When Hf2InN (space group R-3m) is calculated with HSE06, the density of states N(E) averaged over approximately E_F ± 0.2 eV is 0.290 states/eV per atom. When La2Cu2Au3 (space group C2/m) is calculated with LDA, the density of states N(E) averaged over approximately E_F ± 0.2 eV is 0.588 states/eV per atom. When InGa3NAs3 (space group P3m1) is calculated with rMGGAC, the density of states N(E) averaged over approximately E_F ± 0.2 eV is 0.090 states/eV per atom. When Hf6MoCu (space group Pmmm) is calculated with HSE06, the density of states N(E) averaged over approximately E_F ± 0.2 eV is 0.860 states/eV per atom. We ran LDA on FeAlSn (space group I4mm) and found that its density of states N(E) averaged over approximately E_F ± 0.2 eV is 0.312 states/eV per atom, its average Fermi velocity is 4.189 10⁵ m/s, its spin polarization near the Fermi level is 23.28 % and its maximum spin magnetic moment on a single atom is 1.088 μ_B. When TaMnIrNi (space group Pmmm) (on the lattice of VMnIrNi) is calculated with r2SCAN, the density of states N(E) averaged over approximately E_F ± 0.2 eV is 0.492 states/eV per atom, the average Fermi velocity is 4.483 10⁵ m/s, the spin polarization near the Fermi level is -61.53 % and the maximum spin magnetic moment on a single atom is 2.923 μ_B. When Pt2Ni2CoRu3 (space group I4mm) is calculated with r2SCAN, the density of states N(E) averaged over approximately E_F ± 0.2 eV is 0.984 states/eV per atom, the spin polarization near the Fermi level is -20.48 % and the maximum spin magnetic moment on a single atom is 1.637 μ_B. When Hf2VS2Se4 (space group Cm) (+2% biaxial strain in the (001) plane) is calculated with r2SCAN+D3(BJ), the density of states N(E) averaged over approximately E_F ± 0.2 eV is 0.310 states/eV per atom, the spin polarization near the Fermi level is 75.65 %, the maximum spin magnetic moment on a single atom is 1.383 μ_B, the strain energy E_s is 6.134 meV per atom and the avg. in-plane stress (+ = tension) is 2.327 GPa. We ran vdW-DF on Ca2PdAu3In2 (space group P3m1) and found that its density of states N(E) averaged over approximately E_F ± 0.2 eV is 0.469 states/eV per atom. When TiRhAgAl (space group I-4m2) (on the lattice of TiCoAgAl) is calculated with LDA, the density of states N(E) averaged over approximately E_F ± 0.2 eV is 0.793 states/eV per atom and the average Fermi velocity is 2.683 10⁵ m/s. We ran PBEsol on CrCoPt2 (space group P4/mmm) (+1.5% biaxial strain in the (001) plane) (remark: doubtful) and found that its density of states N(E) averaged over approximately E_F ± 0.2 eV is 1.030 states/eV per atom, its average Fermi velocity is 2.842 10⁵ m/s, its spin polarization near the Fermi level is 89.54 %, its maximum spin magnetic moment on a single atom is 2.649 μ_B, its strain energy E_s is 6.997 meV per atom and its avg. in-plane stress (+ = tension) is 5.385 GPa. We ran HSE06 on W2Ru3Ni (space group Cm) and found that its density of states N(E) averaged over approximately E_F ± 0.2 eV is 0.707 states/eV per atom. When Pb2FeBiO6 (space group Fm-3m) (on the lattice of Ba2FeBiO6) is calculated with r2SCAN, the density of states N(E) averaged over approximately E_F ± 0.2 eV is 0.102 states/eV per atom, the spin polarization near the Fermi level is 51.23 % and the maximum spin magnetic moment on a single atom is 2.918 μ_B. We ran revTPSS on Mg2Sc6O (space group Fm-3m) and found that its density of states N(E) averaged over approximately E_F ± 0.2 eV is 1.051 states/eV per atom. When Ru3CoAl4 (space group I4/mmm) (+1.5% biaxial strain in the (110) plane, other dimensions held) is calculated with vdW-DF3-opt1, the density of states N(E) averaged over approximately E_F ± 0.2 eV is 0.696 states/eV per atom. We ran r2SCAN on BaAuZn2Ga (space group I4mm) and found that its density of states N(E) averaged over approximately E_F ± 0.2 eV is 0.490 states/eV per atom, its isotropic shear modulus μ (Hill approximation) is 16.88 GPa, its E_VRH is 46.30 GPa, its c11 is 107.7 GPa, its c12 is 21.57 GPa and its c13 is 50.26 GPa. When La4RuAg2 (space group C2/m) (at 6 GPa) is calculated with optB88-vdW, the density of states N(E) averaged over approximately E_F ± 0.2 eV is 0.792 states/eV per atom. We ran PBEsol on Fe3As (space group P63/mmc) and found that its density of states N(E) averaged over approximately E_F ± 0.2 eV is 0.983 states/eV per atom, its spin polarization near the Fermi level is -19.91 %, its isotropic shear modulus μ (Hill approximation) is 41.06 GPa, its E_VRH is 112.2 GPa, its maximum spin magnetic moment on a single atom is 2.045 μ_B and its energy relative to the Pm-3m phase is -24.25 meV per atom. We ran r2SCAN on CrVNbN3 (space group I4mm) and found that its density of states N(E) averaged over approximately E_F ± 0.2 eV is 0.273 states/eV per atom, its spin polarization near the Fermi level is -6.75 % and its maximum spin magnetic moment on a single atom is 2.530 μ_B. When NbCu2 (space group P6/mmm) is calculated with LDA, the density of states N(E) averaged over approximately E_F ± 0.2 eV is 0.297 states/eV per atom and the average Fermi velocity is 5.630 10⁵ m/s. When LaPtInO6 (space group P312) (on the lattice of LaPtAlO6) is calculated with OFR2, the density of states N(E) averaged over approximately E_F ± 0.2 eV is 0.835 states/eV per atom. When MoCoPt2 (space group P4/mmm) is calculated with AM05+SOC, the density of states N(E) averaged over approximately E_F ± 0.2 eV is 1.361 states/eV per atom, the maximum spin magnetic moment on a single atom is 0.575 μ_B and the largest magnitude of the atomic orbital moment μ_L is 0.023 μ_B. We ran PBEsol on Sc3Co2Al4 (space group P-6) (spins alternating (0001) planes) and found that its density of states N(E) averaged over approximately E_F ± 0.2 eV is 0.632 states/eV per atom, its spin polarization near the Fermi level is -5.04 %, its maximum spin magnetic moment on a single atom is 0.494 μ_B and its energy relative to the ferromagnetically initialized state is 0.00 meV per Co atom. When ZrNiSi (space group P-62m) is calculated with LDA, the density of states N(E) averaged over approximately E_F ± 0.2 eV is 0.551 states/eV per atom.